gas-phase reaction Ir(thd)3 → Ir(thd)2 + thd, thd: 2,2,6,6-tetramethyl-3,5-heptanedionato
functional: r2SCAN-D4//PBE0-D3(BJ)
remark: not checked against measurements
ΔH_diss(298 K) of the bond: 334.9 kJ/mol